{"compound": "AsBiInSb", "space_group": "R3m, no. 160", "system": "neutral point defect As_In, 28-atom cell, from the pure elements", "method": "DFT-PBEsol", "remark": "doubtful", "defect formation enthalpy ΔHf [eV]": -0.15}
{"compound": "La3NbO14TaY3", "space_group": "P1, no. 1", "method": "DFT-r2SCAN", "average bond length from Nb to its 6 closest atoms [Å]": 1.989}
{"compound": "ordered Hf0.5Ti0.5Sb0.5P0.5", "space_group": "P63mc, no. 186", "system": "(11-20) surface plane, 7.5 Å film", "method": "PET-OMat-S (machine-learned potential)", "surface energy per unit area [J/m2]": 1.42}
{"compound": "CoFeNi", "space_group": "I4mm, no. 107", "system": "(110) surface plane, 6.9 Å film", "method": "SevenNet-0 (machine-learned potential)", "surface energy per unit area [J/m2]": 1.90}
{"compound": "AgAl5", "space_group": "P2/m", "system": "(001) surface, 20.8 Å film", "method": "PBE+D3(BJ)", "work function φ [eV]": 4.27}
{"compound": "BaCoGe2Mn", "space_group": "Fdd2, no. 43", "system": "(010) surface plane, 5.3 Å film", "method": "DFT-PBE", "maximum spin magnetic moment on a single atom [μ_B]": 3.400}
{"compound": "ordered Sn0.5Si0.25Ge0.25O2", "space_group": "P1, no. 1", "method": "DFT-r2SCAN", "E_f [eV atom⁻¹]": -1.90}
{"compound": "AlPt", "space_group": "P4/mmm, no. 123", "system": "(110) surface plane, 18.1 Å film", "method": "DFT-PBEsol", "surface energy per unit area [J/m2]": 1.02}
{"compound": "Ge2N4Si", "space_group": "P21/m, no. 11", "system": "(010) surface plane, 7.6 Å film", "method": "PET-MAD-S 1.6 (machine-learned potential)", "surface energy per unit area [J/m2]": 2.50}
{"compound": "Al2CoIr", "system": "(110)-oriented slab, about 8 Å thick", "method": "DFT (LDA)", "mean density of states in a window of roughly ±0.2 eV centred on EF [states/eV per atom]": 0.628}
{"compound": "Al6As2P3Sb", "space_group": "Pm, no. 6", "method": "PBE+D3(BJ)", "remark": "doubtful: it includes the strain energy of another functional's geometry", "energy of mixing ΔE_mix (reference states: Al2PAs and Al2PSb, both in space group Pm) [meV atom⁻¹]": 11.68}
{"compound": "rock-salt ytterbium(II) telluride", "method": "HSE03", "remark": "4f levels left out", "calculated minimum direct band gap [eV]": 2.994}